Computed values

Task: estimate the r2SCAN result for an O atom (bonded to 1 In and 3 Zn; 2.82 Å from the defect) at an O vacancy holding one H (charge +1; as H on metal; the missing O was bonded to 2 In and 2 Zn; nearest metals Zn at 2.0 Å, Zn at 2.0 Å, In at 2.2 Å, In at 2.9 Å and Zn at 3.2 Å) in amorphous In-Zn oxide (In:Zn = 1:5) (remark: not checked against measurements; a learned potential made the glass; without the cell's charged background, about 0.2 eV higher per unit of positive charge; with the core hole its sign may differ).
Answer: initial-state ΔBE(O 1s) vs. the O mean in the defect-free film 0.34 eV and change in the atom's initial-state O 1s binding energy on introducing the defect 0.07 eV

Task: estimate the r2SCAN result for an O atom (bonded to 1 Ga and 2 Zn; 3.19 Å from the defect) at an O vacancy (charge 0; the missing O was bonded to 1 Ga and 3 Zn; nearest metals Zn at 1.6 Å, Ga at 1.6 Å, Zn at 2.4 Å, Zn at 2.4 Å and Ga at 3.2 Å) in a-Ga-Zn-O (cation ratio Ga:Zn = 1:5) (remark: not checked against measurements; a learned potential made the glass; with the core hole its sign may differ).
Answer: initial-state ΔBE(O 1s) vs. the O mean in the defect-free film 0.25 eV and change in the atom's initial-state O 1s binding energy on introducing the defect 0.18 eV

Task: estimate the HSE06 result for a complex of a substitutional Hf impurity at the Al site and an Al vacancy in theta-aluminium oxide (-1 charge state, S = 1/2, on a 4-fold coordinated Al site (mean Al–O distance 1.77 Å) and a 6-fold one (mean Al–O distance 1.93 Å), near-Cs symmetry).
Answer: total net spin on aluminum atoms -0.01 electrons, total net spin on hafnium atoms 0.00 electrons and total net spin on oxygen atoms 1.01 electrons

Q: What does r2SCAN give for a complex of a substitutional Sn impurity at the Hf site and a substitutional Ta impurity at the Hf site in monoclinic hafnium dioxide (space group P2_1/c, #14) (energetically preferred configuration in each charge state) (remark: not checked against measurements)?
A: The trace of the relaxation volume tensor for q = -1, EF at the VBM is 11.6 Å^3, the relaxation volume at charge -1, Fermi level at the bottom of the conduction band is 10.7 Å^3, the slope of defect formation energy vs. (001) biaxial tensile strain, charge state -1, Fermi level at VBM is -127 meV/% and the first derivative of the defect formation energy with respect to tensile strain, [100] uniaxial stress, q = -1, Fermi level pinned at the top of the valence band is -92 meV/%.

Task: estimate the r2SCAN result for an O vacancy with added H near the interface of Al2O3 on GaN(0001) (2.7 Å into the amorphous Al2O3 from interface 1, the Ga face, (0001), of GaN against Al2O3) (remark: one site in one model; the carrier is trapped on other atoms nearby; not checked against measurements).
Answer: energy gain on capture of a free H atom (positive if bound) without change of the charge state +1 3.00 eV

Q: What does HSE06 give for Pd on Zr's site in monoclinic ZrO2 (space group P21/c) (net spin 1 μB at charge -1 and 0 μB at charge -2, in a metastable form at charge -1) (remark: such values missed their lab check)?
A: The emission linewidth at 0 K for electron capture by the -1 charge state is 0.53 eV.

Task: estimate the DD-RSH-CAM result for Ti in an interstitial position in zircon-type hafnium orthosilicate.
Answer: shortest Ti–O separation, defect charge +4 1.71 Å, shortest Ti–O separation, defect charge +3 1.96 Å, shortest Ti–O separation, defect charge +2 2.02 Å, shortest Ti–O separation, defect charge +1 2.03 Å, shortest Ti–O separation, defect charge -1 1.93 Å and shortest Ti–O separation, defect charge -2 2.03 Å

Q: What does r2SCAN give for a substitutional Pt impurity at the Si site in rhodium monosilicide (RhSi) (space group Pnma, #62) (remark: not checked against measurements)?
A: The heat of solution of platinum (references: bulk Pt and bulk Si) is 3.05 eV.

Q: What does r²SCAN+rVV10//rev-vdW-DF2 give for the reaction Ni(CH2CHCH2)Cp(g) + 8 H2O2(g) → Ni(s) + 8 CO2(g) + 13 H2(g) (remark: this method missed its lab check, putting depositions too far uphill)?
A: The electronic energy of reaction is -21.35 eV, the reaction Gibbs energy at 200 °C with all gaseous species at partial pressures of 1 bar is -30.28 eV, the reaction Gibbs energy at 300 °C with all gaseous species at partial pressures of 1 bar is -31.64 eV and the reaction Gibbs energy at 400 °C with all gaseous species at partial pressures of 1 bar is -33.02 eV.

Q: What does harmonic transition-state theory on r²SCAN+rVV10//rev-vdW-DF2 give for the reaction Rh(EtCp)(chd)* → Rh(cyclo[CH2CHCHCHCHCH])(EtCp)* + H* on Rh(111) precovered with 7.6 CO per nm² (1.57 nm² cell, chd: 1,3-cyclohexadiene) (remark: the same calculation in rev-vdW-DF2 missed its lab check on clean surfaces' barriers; any barrier to entering the layer is left out; the slab's lower magnetic state isn't used; may be too fast, as any rise to the separated fragments isn't counted)?
A: The log10(reaction probability per collision from the gas) at 300 °C, site blocking by the layer ignored is 0.0.

Q: What does LAK on r²SCAN geometries give for an O atom (bonded to 1 In and 2 Ga; 3.34 Å from the defect) at interstitial H (charge +1; as a hydroxyl; nearest metals Ga at 2.4 Å, Ga at 2.7 Å, Ga at 2.7 Å, Ga at 3.4 Å and In at 3.5 Å) in amorphous In-Ga-Zn oxide (In:Ga:Zn = 2:3:1) (remark: such values missed their lab check; a learned potential made the glass)?
A: The C_Q(¹⁷O) is 5.66 MHz.

Q: What does HSE06 give for a complex of a substitutional Si impurity at the B site and a substitutional Si impurity at the B site in hexagonal boron nitride (at the measured lattice, charge +1, spin 1/2, about C1 symmetry, nucleus: N with 2 B at 1.43 to 1.44 Å and 1 Si at 1.70 Å, 1.7 Å from the atom with the most spin)?
A: The ¹⁴N Fermi contact hyperfine constant is 18.9 MHz, the axial part b of the ¹⁴N hyperfine interaction (A∥ = a_iso + 2b) is 3.14 MHz, the ¹⁴N quadrupole coupling constant e²qQ/h is -1.25 MHz, the quadrupolar asymmetry parameter ηQ is 0.25, the Voronoi atomic spin population ρ is 0.058 electrons and the s contribution to the site's PAW-sphere spin magnetisation is 0.007 electrons.

Task: estimate the binary-encounter-Bethe (BEB) theory on G0W0 levels//ωB97X-D3(BJ) result for gaseous BrNO (name: nitrosyl bromide) (remark: not checked against measurements).
Answer: electron kinetic energy at the ionisation cross-section peak (E_peak) 72 eV

Task: estimate the HISS result for Ga on Ti's site in rutile TiO2 (space group P42/mnm) (net spin 1 μB at charge 0 and 0 μB at charge -1) (remark: depends on the cell's size; the host also self-traps holes; from an extrapolated curve; such barriers missed their lab check, and real ones can be far lower).
Answer: Eb,p (classical, CC diagram, q = -1 before capture) 0.09 eV and non-radiative hole-capture barrier by Marcus theory, starting from charge state -1 0.08 eV

Task: estimate the transition-state theory on PBEsol with r²SCAN+rVV10's prefactor result for a single Mn adatom on Au(111) under 1.5% of biaxial tension (remark: not checked against measurements; only a scale, as the barrier is under 3 kT).
Answer: per-path rate constant for hopping in the lowest-barrier direction at 25 °C 1.7e+11 s⁻¹, per-path rate constant for hopping in the lowest-barrier direction at 100 °C 3e+11 s⁻¹, per-path rate constant for hopping in the lowest-barrier direction at 250 °C 5.6e+11 s⁻¹ and per-path rate constant for hopping in the lowest-barrier direction at 400 °C 7.9e+11 s⁻¹

Q: What does PBEsol ΔSCF on r²SCAN+rVV10 geometries give for an N atom (bonded to 2 C and Ta, and to Ta of the surface; N-C 1.47 Å, N-Ta 2.27 Å, N-surface Ta 2.33 Å) of intact adsorbed Ta(NMe2)5 on bare cubic TaN(100), distorted (coverage 0.65 per nm²) (remark: not checked against measurements; the thin slab distorts; the surface is metastable, as it has a lower form; partly dissociated, with a bond stretched by over 18%; the slab is probably too thin, so it may be 0.4 eV off)?
A: The core-level N 1s binding-energy shift (relative to N bonded to 2 C and Ta in gaseous Ta(NMe2)5, a mean over 5 such atoms, after adding the adsorbate-free surface's work function) is -0.23 eV.